Within r²SCAN+rVV10//rev-vdW-DF2, the reaction Ta(CH3)2NCl2* → Ta(CH3)NCl2* + CH3* on N-terminated ε-TaN(10-11) (remark: the same calculation in rev-vdW-DF2 missed its lab check) is found to have an activation barrier from the adsorbed reactant of 0.41 eV. Within PBEsol on HSE06 geometries, the point defect N_{Si} in zinc-blende Si0.5Ge0.5 (an ordered alloy, charge 0, spin 1/2, about Td symmetry, nucleus: Ge with 1 N at 2.13 Å and 3 Si at 2.44 Å, with the most spin, mean of 4 alike) is found to have a net spin on the atom (in its Voronoi cell) of 0.082 electrons. the gas-phase dissociative ionization e⁻ + TiMe2 → TiMe + CH3⁺ + 2 e⁻ was studied in r²SCAN-D4//ωB97X-D3(BJ) (remark: not checked against measurements), where its thermochemical threshold energy at 0 K equals 12.69 eV. Within TASK on r²SCAN+rVV10 geometries, 2H-MoSe2 (P63/mmc) with V on 12.5% of the Mo sites (2.0×10²¹ cm⁻³) (bulk layered crystal, periodic array of neutral dopants, at the undoped r2SCAN+rVV10 lattice, no spin-orbit coupling) (remark: the same calculation in HSE06 missed its lab check) is found to have an optical effective mass (undoped host with as many holes in rigid bands) of 1.01 m_e and a unscreened plasma energy (undoped host with as many holes in rigid bands) of 1.66 eV. Within PBEsol on HSE06 geometries, a vacancy of O next to interstitial H in HfSiO4 (I41/amd) (charge -2, spin 1/2, about C1 symmetry, nucleus: O with 1 Si at 1.62 Å and 2 Hf at 2.17 to 2.19 Å, 3.7 Å from the atom with the most spin) is found to have an isotropic ¹⁷O hyperfine coupling a of -10.0 MHz, an axial ¹⁷O hyperfine coupling b (A∥ = a + 2b) of -2.43 MHz, a quadrupole coupling eQVzz/h of ¹⁷O of -2.60 MHz and a net spin on the atom (in its Voronoi cell) of 0.042 electrons. Nb in place of one Ti atom 4.7 Å below the Si-terminated C54-TiSi2(111) surface (axes a < b < c) was studied in RPBE on rescaled rev-vdW-DF2 geometries (remark: the same calculation in rev-vdW-DF2 missed its lab check on pure metals; the clean surface is partly reconstructed; run without spin, though it may be magnetic), where its substitution energy (Nb taken from solid Nb, Ti returned to solid Ti) equals 0.00 eV. a single N-for-O substitution in amorphous-phase Ga2O3 (O site originally coordinated by three Ga at 1.85, 1.85 and 1.96 Å, Fermi level at the CBM, relative to ½N2 and ½O2) was studied in HISS (remark: a learned potential made the glass; not checked against measurements, and a related check on crystals missed; one site in one model), where its formation energy (charge +1) equals 7.31 eV and its formation energy (charge -1) equals 3.61 eV. polar orthorhombic (Pca21) Hf0.5Zr0.5O2 with Mg on 3.12% of the cation sites and compensating vacancies on 1.56% of the O sites ((111)-oriented film at +1% epitaxial strain, biaxial, one Zr16Hf15MgO63 special quasirandom structure, uniform switching through the Pbcm phase, oxygen ions passing through the cation planes) was studied in HSE06 on r²SCAN+rVV10 geometries, where its computed band gap (at the transition state) equals 5.03 eV. Within r²SCAN-D4/SMD//B3LYP-D4, Si-N bond breaking by F⁻(aq) in SiCN modeled as a Si(NH2)3-N(CH3)2 cluster (1 M etchant, 3 more waters treated explicitly, associative channel) (remark: this method missed its lab check) is found to have a Gibbs energy of the reactant complex relative to the separated reactants (25 °C) of 21.1 kJ/mol, a Gibbs energy of the first transition state relative to the separated reactants (Si-F forms, 25 °C) of 64.7 kJ/mol, a Gibbs energy of the first intermediate relative to the separated reactants (adduct, 25 °C) of 44.5 kJ/mol, a Gibbs energy of the second intermediate relative to the separated reactants (adduct, 25 °C) of 24.1 kJ/mol, a Gibbs energy of the third transition state relative to the separated reactants (Si-N breaks, 25 °C) of 42.6 kJ/mol and a Gibbs energy of the product complex relative to the separated reactants (25 °C) of -20.0 kJ/mol. Within r²SCAN-D4//ωB97X-D3(BJ), the gas-phase dissociation InFCl → InF + Cl (remark: not checked against measurements) is found to have a bond dissociation energy at 0 K of 1.93 eV. Within harmonic transition-state theory on optB88-vdW//rev-vdW-DF2, the reaction Ru(cyclo[C(CH(CH3)2)CHCHC(CH2)CHCH])(chd)* → Ru(chd)* + cyclo[C(CH(CH3)2)CHCHC(CH2)CHCH]* on Ru(0001) (chd: 1,3-cyclohexadiene) (remark: the same calculation in rev-vdW-DF2 missed its lab check on barriers) is found to have a log10 of the forward rate constant in s⁻¹ (200 °C) of 5.6, a log10 of the forward rate constant in s⁻¹ (300 °C) of 6.9, a log10 of the forward rate constant in s⁻¹ (400 °C) of 7.8 and a log10 of the backward rate constant in s⁻¹ (300 °C, per site at unit coverages) of 2.6. Tetrakis(dimethylamido)hafnium adsorbed on a full inhibitor layer of bis(dimethylamino)dimethylsilane (bound by SiMe2(NMe2)2 + H* → SiC4H12N* + C2H7N; 2.0 per nm²) on amorphous TiO2 with 4.1 OH per nm² (1.46 nm² cell) was studied in r²SCAN+rVV10 (remark: not checked against measurements; one patch of a glass that a learned potential made), where its molecular adsorption energy (negative if bound) equals -0.88 eV. Ru(EtCp)2 adsorbed on bare RuO2(110) (associative (non-dissociative) adsorption at 0.85 nm⁻²) was studied in vdW-DF2 (remark: the same calculation in r2SCAN+rVV10 missed its lab check), where its adsorption energy (negative if bound) equals -1.37 eV. An O atom (bonded to 2 In and 1 Zn; 3.76 Å from the defect) at interstitial H (charge -1; as a hydroxyl; nearest metals Ga at 2.3 Å, Ga at 2.6 Å, In at 2.9 Å, Ga at 2.9 Å and Zn at 3.0 Å) in melt-quenched amorphous InGaZnO4 (quench rate 270 K/ps) was studied in HSE06 on r²SCAN geometries (remark: such values missed their lab check; a learned potential made the glass; metals trap two of the electrons, and in HSE06 such forms are almost never as stable as charge +1; includes a lasting rearrangement of the glass), where its quadrupole coupling C_Q of ¹⁷O equals 5.94 MHz. Within r²SCAN-D4//ωB97X-D3(BJ), the electron-induced dipolar dissociation of gaseous MoO2Cl2(AsH3) into Cl⁻ and MoO2Cl(AsH3)⁺ (remark: not checked against measurements) is found to have a thermochemical threshold energy at 0 K of 7.45 eV. Within CCSD(T)//ωB97X-D3(BJ), the gas-phase reaction MoOF4 + Si(OH)(OSiH3)3 → MoO(OH)F3 + SiF(OSiH3)3 (second reactant: a molecular model of a lone silanol; surface modeled: silica) (remark: not checked against measurements) is found to have a reaction enthalpy at 298 K of -20.4 kJ/mol. O vacancy in the vicinity of the a-SiO2/a-Al2O3 interface (a-Al2O3 side, 4.4 Å from interface 1, site with 3 Al nearest neighbors) was studied in HSE06 (remark: one site in one model; this method missed its lab check), where its isotropic Al-27 hyperfine coupling of the atom with the most spin (charge state -1) equals 428.8 MHz. A Zn atom (neighbours O at 1.88, 1.89 and 1.93 Å; nearest metal Ga at 2.91 Å; 2.44 Å from the defect) at interstitial H (charge +1; as a hydroxyl; nearest metals Ga at 2.4 Å, Zn at 2.4 Å, Zn at 2.4 Å, Zn at 2.7 Å and Zn at 2.9 Å) in non-crystalline Ga-Zn oxide of metal composition Ga:Zn = 1:2 was studied in LAK ΔSCF on r²SCAN geometries (remark: not checked against measurements; a learned potential made the glass; includes a lasting rearrangement of the glass; without the cell's charged background, about 0.2 eV higher per unit of positive charge), where its core-level Zn 2p binding-energy shift (relative to its element's mean in the defect-free film) equals 1.07 eV. A Cl atom (bonded to Ti; one of 2 alike) of intact adsorbed TiCl4 on hydroxylated (-111) surface of monoclinic HfO2 with 2.3 terminal and 2.3 bridging OH groups per nm² (at a coverage of 0.76/nm²) was studied in HSE06 ΔSCF on r²SCAN+rVV10 geometries (remark: not checked against measurements; a bond of the surface opens), where its core-level Cl 2p3/2 binding-energy shift (relative to Cl bonded to Ti in gaseous TiCl4) equals -2.33 eV. Within rev-vdW-DF2, gaseous Mn(C14H23)2 (C14H23 has SMILES CC(C)c1cc(C(C)C)c(C(C)C)[cH-]1) (from the crystal with space group P-1, 1 formula unit per primitive cell) is found to have a dipole moment of 0.12 D and a mean Mn-C bond length of 2.118 Å. Ge migration by the vacancy mechanism in Nb (Im-3m) (path: the lowest for long-range travel, on Nb's site, paired with a vacancy of Nb) was studied in PBEsol (remark: an unconfirmed saddle; this method missed its lab check), where its lowest principal value of the saddle's elastic dipole less the ground state's orientation average (positive if it expands the crystal) equals 0.6 eV, its middle principal value of the saddle's elastic dipole less the ground state's orientation average (positive if it expands the crystal) equals 3.0 eV and its highest principal value of the saddle's elastic dipole less the ground state's orientation average (positive if it expands the crystal) equals 3.0 eV. CHC(ads) on CH3C-precovered Rh(111) with a CH3C areal density of 6.0 × 10^14 cm⁻² (cell cross-section 1.01 nm^2) was studied in rev-vdW-DF2, where its shortest bond from adsorbate C to surface Rh equals 1.95 Å, its C-C bond length within the adsorbate equals 1.39 Å and its C-H bond length within the adsorbate equals 1.10 Å. The initial uptake of tricarbonyl(trimethylenemethane)ruthenium after the inhibitor butylamine (100 Pa; a full layer wherever it stays) on clean Ru(0001) vs. SiOCH modelled as methylated a-SiO2 with 2.8 Si-CH3/nm² and 1.4 OH/nm² (precursor supplied at 10 Pa) was studied in transition-state theory on rev-vdW-DF2//r²SCAN+rVV10 (no better than guessing on published processes) (remark: this method missed its lab check on sticking probabilities; first steps on ideal surfaces, not a film's selectivity; one patch of a glass that a learned potential made; the slab may have a lower form; this approach missed its lab check on selectivity; uptake on Ru(0001) is rough; uptake on SiOCH may be too low), where its log10 of the uptake rate on Ru(0001) over that on SiOCH (150 °C) equals 6.7. The reaction Ti-O + H2O → Ti-OH + H-O of one molecule with one Ti-O bond in vitreous SrTiO3 (at one 1.8 Å bond of the attacked TiO5 unit, selected for low transition-state energy, the leaving O bound to 1 Ti and 3 Sr at 94°, 105° and 156° from the bond) was studied in r²SCAN+rVV10 (remark: a learned potential made the glass; other bonds change too; the molecule splits at another bond first; the attacked bond doesn't fully break), where its zero-point correction to the reaction energy (from the free gas and the empty glass) equals 0.10 eV. the vapor-phase conversion of SiH3CH3 and OH into SiH2CH3 and H2O by an abstraction mechanism was studied in r²SCAN-D4 on a saddle from the learned potential OrbMol-v2 (remark: not checked against measurements; DFT didn't confirm this saddle), where its transition-state electronic energy relative to the separated reactants (doublet path) equals -17.4 kJ/mol. Within LDA, (La, F)-codoped HfO2 in the antipolar Pbca structure (12.5% cation and 6.25% anion substitution, respectively) (fully relaxed, single Hf28La4O60F4 SQS) (remark: not checked against measurements) is found to have a shortest edge of the pseudocubic cell of 5.047 Å, a middle edge of the pseudocubic cell of 5.104 Å and a longest edge of the pseudocubic cell of 5.235 Å. Pca2₁ ZrO2 with 6.25% La on cation sites and 3.12% H on anion sites (at zero stress, single quasirandom Zr30La2O62H2 supercell without domain walls, tensor axes: 1 long axis, 3 along P (P = 0 in fluorite)) was studied in PBEsol (remark: not checked against measurements), where its piezoelectric constant e33 equals -1.56 C/m², its piezoelectric constant e31 equals -1.55 C/m², its piezoelectric constant e32 equals -1.68 C/m², its piezoelectric constant e15 equals -0.26 C/m² and its piezoelectric constant e24 equals 0.68 C/m². PbPdLa (P-62m, no. 189) (r2SCAN-relaxed structure) was studied in PBEsol, where its mean Fermi velocity equals 3.73 ×10⁵ m/s. A Ga atom (bonded to 5 O; 3.62 Å from the defect) at an O vacancy (charge +2; the missing O was bonded to 1 In and 3 Zn; nearest metals Zn at 2.4 Å, Zn at 2.4 Å, Zn at 2.4 Å, In at 2.6 Å and Zn at 3.1 Å) in amorphous In-Ga-Zn oxide (In:Ga:Zn = 1:1:4) was studied in LAK on r²SCAN geometries (remark: such values missed their lab check; a learned potential made the glass; includes a lasting rearrangement of the glass), where its quadrupole coupling C_Q of ⁷¹Ga equals 20.1 MHz. Within HISS, Re on Zr's site in monoclinic ZrO2 (P21/c) (net spin 1 μB at charge +2 and 2 μB at charge +1) (remark: such values missed their lab check) is found to have a vertical emission energy if radiative (electron capture at charge +2) of 2.76 eV and a vertical photoionization energy (electron release from charge +1) of 4.92 eV. wurtzite AlN with Si on 6.25% of the cation sites and compensating vacancies on 2.08% of the cation sites ((0001) film at +2% biaxial strain, one quasi-random Al44Si3N48 cell) was studied in r²SCAN (remark: not checked against measurements), where its longitudinal sound speed along c at open circuit equals 10.62 km/s. Within rev-vdW-DF2//r²SCAN+rVV10, the etch reaction CoCl2(s) + CH3CN(g) → CoCl2(CH3CN)(g) of CoCl2 bulk phase (R-3m) (remark: only r2SCAN+rVV10 has a lab check's verdict) is found to have an overall reaction energy per atom removed of 0.91 eV.